Simulation summary

r²SCAN predicts that a (112) slab of intermetallic LaAu₃In₄ [P4/mmm] (top layer Au, then 2 In) has a γ_surf of 0.74 J m-2. r²SCAN gives a (112̄0) slab of KNO₃ [R3m] (top layer O, then KNO) a γ_surf of 0.22 J m-2.